DFT results

| Formula | Space group | System | Theory | Remark | Result |
|---|---|---|---|---|---|
| As1 Cl2 F1 O1 | P2_1/c | at 2 GPa | rev-vdW-DF2 | doubtful | hole mass (harmonic mean over directions) 6.219 m_e |
| Bi1 Cu2 La1 O4 | P-3m1 | - | GAM | - | hole mass (harmonic mean over directions) 2.504 m_e; shear modulus (Hill average) 25.26 GPa; Young's modulus (Hill average) 69.28 GPa; elastic constant C11 132.0 GPa; elastic constant C12 55.49 GPa |
| As4 Be2 Ge1 Si1 | I-4 | - | DFT (PBEsol) | - | hole mass (harmonic mean over directions) 0.196 m_e |
| Ag2 Cu1 O4 P1 | P1 | +1.6% uniaxial strain along [001] | LAK | - | hole mass (harmonic mean over directions) 2.868 m_e |